Crystal, Symmetry, System, lab value, Theory, Remark, Result
BaNi2Zn3, Cmcm, +2.25% [001]/[010] shear strain, -, r²SCAN, -, mean distance to the nearest neighbour 2.578 Å; shortest distance from Zn to its first shell of neighbours 2.438 Å; longest distance from Zn to its first shell of neighbours 2.826 Å
CuMo7, P4/mmm, -, -, EAM (force field), -, volume 15.4 Å³ per atom
NiAl2S4, C2/m, -, -, r²SCAN, -, volume 16.6 Å³ per atom
CdAlPS, R3m, -, -, PET-OMAD-S (machine-learned potential), -, formation energy -0.62 eV per atom
Fe7InCN, P42/mmc, -, -, r²SCAN, doubtful: it includes the strain energy of another functional's geometry, energy relative to the F-43m order 0.531 meV/atom
BaCaTi2O6, P4/mmm, -, -, evGW0@r2SCAN, -, calculated smallest direct gap 3.690 eV
Ni5PdGe3, Amm2, -, -, HSE, doubtful: it relaxed to a cell whose proportions differ from the given one's by over 8%, formation energy -0.40 eV per atom
CoFe, C2/m, (001) plane strained biaxially by +3%, "unstrained CoFe (wairauite, Pm-3m): density = 8.2 g/cm³", GGA-PBEsol, -, lattice constant a 9.046 Å; lattice constant b 2.498 Å; lattice constant c 4.170 Å; density 9.335 g/cm³; longest distance from Co to its first shell of neighbours 2.498 Å; strain normal to the (001) plane -2.213 %
Lu6In2O, Fm-3m, (001) plane strained biaxially by -1%, -, PET-MAD-S 1.6 (machine-learned potential), -, volume 22.9 Å³ per atom
CsCdBiBr6, P312, -, -, r²SCAN, -, shear modulus (Hill average) 4.30 GPa; Young's modulus (Hill average) 11.57 GPa; elastic constant C11 23.27 GPa; elastic constant C12 12.68 GPa; elastic constant C13 9.57 GPa
RbPdF6, R-3m, -, -, SevenNet-l3i5 (machine-learned potential), -, bulk modulus 16 GPa
B2 CsBr, -, (110) plane strained biaxially by -2.4%, -, PET-OMAD-S (machine-learned potential), -, volume 36.9 Å³ per atom
Hf2TiAl3C2, P3m1, -, -, PET-OMat-S (machine-learned potential), without LO-TO splitting, highest zone-center phonon 620 cm⁻¹
NbCu2CoAl2, Pmma, uniaxially strained by +2% along [010], -, r²SCAN, -, volume 13.1 Å³ per atom
SrCr4Se8, R-3m, FM state, -, GGA-PBEsol, -, volume 24.3 Å³ per atom
CuTlTe2, P-4m2, -, -, r²SCAN, -, bulk modulus 44 GPa